Simulation summary

When RaZnOTe (space group Cmcm, No. 63) is calculated with r2SCAN meta-GGA, the formation energy per atom is -1.72 eV per atom.
When PaIrZn (space group Pnma) is calculated with DFT (PBEsol), the net spin moment is 0.00 Bohr magnetons per atom.
When W2MoC3(11-20) (space group P-62m, No. 189) is calculated with learned potential, on a structure that it relaxed and DFT didn't, the ΔE_ads of N* (MLFF energy, MLFF-optimised geometry) is -1.28 eV.
We ran r2SCAN meta-GGA on Ca2MgZn2 (space group P4/mbm, No. 127) and found that its volume per atom is 25.4 Å3/atom.
We ran r2SCAN+rVV10 on KLaGeSe4 (space group P21) and found that its volume per atom is 29.4 Å3/atom.
We ran an optimally tuned hybrid (PBE-based, with a spin-orbit correction) on La3SbSe3 (space group Cc) and found that its computed energy difference ΔE_g between the smallest direct and fundamental band gaps using the optimally tuned (OT) hybrid is 0.00 eV.
When Ge, doped with 10^20.12 cm⁻³ Ga, grown at 600 °C is calculated with VASP (PBEsol with hybrid band edges), the log10 of the p-type carrier density in 1/cm³ is 20.12, the decimal logarithm of the compensation charge density in cm⁻³ is 12.46 and the solute supersaturation Δμ is -0.154 eV.
When Gd2RuPd (space group Amm2, No. 38) is calculated with r2SCAN meta-GGA, the volume per atom is 21.7 Å3/atom.
We ran r2SCAN meta-GGA on YNi4Zn2 (space group P42/mnm, No. 136) and found that its formation energy per atom is -0.26 eV per atom.
When cubic-phase BN containing 10^17.1 Be atoms/cm³ after growth at 1000 °C with anion share 1 is calculated with VASP (PBEsol), the acceptor energy level is 0.174 eV.
We ran DD-r2SCANH with spin-orbit coupling on La(OH)2Cl (space group P21/m, No. 11) and found that its computed energy band gap is 7.97 eV.
We ran r2SCAN meta-GGA on GdBC (space group P-6m2) and found that its volume per atom is 10.9 Å3/atom.
When the (001) surface of HfGeS (space group P4/nmm) is calculated with r2SCAN+rVV10, the E_vac − E_F is 4.58 eV.
We ran r2SCAN meta-GGA on SrSn2S3 (space group P-3m1, No. 164) and found that its net spin moment is 0.00 Bohr magnetons per atom.
When rutile CrO2 (space group P42/mnm) is calculated with r2SCAN meta-GGA, the net spin moment is 0.67 Bohr magnetons per atom. Measurements on CrO2 (P42/mnm) find a saturation moment per atom of 0.677 μB (extrapolated to 0 K).
We ran r2SCAN+rVV10 on KAc3P2Te2 (space group R-3m, No. 166) and found that its formation energy per atom is -1.72 eV per atom.
When CsSiN2H(010) (space group Cmce, No. 64) is calculated with r2SCAN+rVV10, the surface energy is 0.18 J m-2.
When sulvanite-type Cu3TaSe4 is calculated with DD-r2SCANH with spin-orbit coupling, the minimum direct energy gap less the fundamental gap with the dielectric-dependent hybrid DD-r²SCANH is 0.54 eV.
We ran HSE06 hybrid DFT on SiC (space group Pnnm) and found that its computed lowest direct bandgap is 3.75 eV. In experiments on SiC (3C, F-43m), the smallest direct gap is 6.0 eV (298 K).
When La2Cu3As3 (space group P6322, No. 182) is calculated with r2SCAN meta-GGA, the computed energy band gap is 0.00 eV.
We ran HSE06 hybrid DFT on ThSnF6 (space group P21/m, No. 11) and found that its computed lowest direct bandgap is 5.93 eV.
We ran r2SCAN meta-GGA on La2Cu2Ga2Ge4H (space group P1) (no spin) and found that its crystal density is 6.96 g cm⁻³, its cohesive energy per atom is 3.97 eV per atom and its DOS at E_F is 0.333 per eV per atom.
When Ba2MnNbO6 (space group I4/mmm) is calculated with r2SCAN meta-GGA, the site magnetic moment (max.) is 3.24 Bohr magnetons, the magnetization is 0.00 T and the energy by which FM order is favored over the best competing order is -13 meV per magnetic atom.
We ran VASP (mBJ) on 10 µm of 3C-SiC, doped to 4e16 cm⁻³ (remark: an upper limit) and found that its log10 of the tunneling current at the breakdown voltage is -20 A/cm².